First-principles data

Crystal & System & Functional & Remark & Result \\
\hline
pristine TiN(100) & reaction [C6H5S]* + Mo(CO)6 → [C6H5S]Mo(CO)5* + CO at a full inhibitor layer of benzenethiol (bound by PhSH → C6H5S* + ½ H2; 2.8 per nm²), 1.78 nm² cell, gas at 10 Pa & transition-state theory on optB88-vdW//r2SCAN+rVV10 & not checked against measurements; an unconfirmed saddle; with estimated vibrations & log10 of the reverse rate constant in s⁻¹ (250 °C) 6.4; log10 of the reaction probability per collision (250 °C) -10.9 \\
a-SiO$_2$ with a surface OH coverage of 4.1 per nm² & reaction O-H* + Hf(NMe2)4 → O-Hf(NMe2)3* + HNMe2 (Hf(NMe2)4 = tetrakis(dimethylamido)hafnium) at a full inhibitor layer of octylphosphonic acid (bound by OctPO3H2 + OH* → PC8H18O3* + H2O; 4.1 per nm²), less one molecule per cell,, 1.45 nm² cell & rev-vdW-DF2//r2SCAN+rVV10 & not checked against measurements; an unconfirmed saddle; one patch of a glass that a learned potential made; the reference layer relaxed to a lower form; the slab has a lower form & transition-state energy (relative to the separated reactants) 0.75 eV; activation barrier (from the adsorbed state) 1.46 eV \\
clean W(110) surface & reaction [C4H9S]* + SiH2I2 → I* + [C4H9S]SiH2I* at a full inhibitor layer of butanethiol (bound by BuSH → C4H9S* + ½ H2; 6.1 per nm²), less one molecule per cell,, 1.48 nm² cell, gas at 10 Pa & transition-state theory on rev-vdW-DF2//r2SCAN+rVV10 & not checked against measurements; from a constrained structure, not a true saddle; the reference layer relaxed to a lower form; the top may be a constrained point on the way into the layer; with estimated vibrations & Arrhenius activation energy of the reaction from the adsorbed state (400 °C) 0.14 eV; log10 of the rate constant of the reaction from the adsorbed state in s⁻¹ (400 °C) 12.1; log10 of the reaction probability per collision (400 °C) -3.0 \\
a-HfO$_2$ with a surface OH coverage of 6.7 per nm² & tris(cyclopentadienyl)lanthanum adsorbed on a full inhibitor layer of (dimethylamino)trimethylsilane (bound by SiMe3(NMe2) + H* → SiC3H9* + C2H7N; 2.5 per nm²), less one molecule per cell,, 1.19 nm² cell & transition-state theory on r2SCAN+rVV10 & not checked against measurements; one patch of a glass that a learned potential made; with estimated vibrations & Arrhenius activation energy of molecular desorption (250 °C) 1.26 eV; log10 of the prefactor of molecular desorption in s⁻¹ (250 °C) 19.4; log10 of the rate constant of molecular desorption in s⁻¹ (150 °C) 4.4; log10 of the rate constant of molecular desorption in s⁻¹ (250 °C) 7.3; log10 of the rate constant of molecular desorption in s⁻¹ (350 °C) 9.2 \\
clean Ru(0001) surface & reaction [C3H5O]* + Ru(tmm)(CO)3 → [C3H5O]Ru(tmm)(CO)2* + CO (Ru(tmm)(CO)3 = tricarbonyl(trimethylenemethane)ruthenium) at a full inhibitor layer of acetone (bound by acetone → C3H5O* + ½ H2; 4.4 per nm²), less one molecule per cell,, 1.57 nm² cell & r2SCAN+rVV10 & not checked against measurements; a product has no bond to the surface, and might desorb & reaction energy (from the separated reactants to the adsorbed products) -0.27 eV; reaction energy (from the separated reactants to the separated products) 1.26 eV \\